PBEsol ΔSCF on r²SCAN+rVV10 geometries run on amorphous SiO2 with 4.1 OH groups/nm², surface O atom (bonded to Si, and to Si of the adsorbate; 0.4 Å below the adsorbate-free surface's top heavy atom) beside the adsorbed product of the step O-SiCl3* + H2O → O-SiCl2(OH)* + HCl (earlier: SiCl4 binds at O-H and loses Cl as HCl), coverage 0.69 per nm² (remark: its lab check passed, but had no case like this; one small patch, and a learned potential made the glass; the surface is metastable, as it has a lower form; the product may have lower forms) finished: binding energy Eb of the oxygen 1s level with respect to the vacuum level of the surface without adsorbates (calibrated to one measured line) = 538.27 eV, O 1s core-level shift with respect to the substrate line = 0.11 eV
PBEsol ΔSCF on r²SCAN+rVV10 geometries run on bare Cu(111) slab, C atom (bonded to 2 H, O and C) of intact adsorbed BuOH, coverage 1.14 per nm² (remark: not checked against measurements) finished: core-level C 1s binding-energy shift (relative to C bonded to 2 H, O and C in gaseous BuOH, after adding the adsorbate-free surface's work function) = -0.81 eV